Simulation summary

When the removal of one surface atom as InH3(g) on initially unpassivated InP(110) with hydrogen adsorbed to an areal density of 12.2 atoms/nm² (1.47 nm² slab cell) is calculated with HSE06//r2SCAN+rVV10 (remark: not checked against measurements; a rebuilt layer, which a real surface needn't reach; an upper bound), the removal energy (at the easiest site found, with any ligands taken from the surface) is 2.85 eV.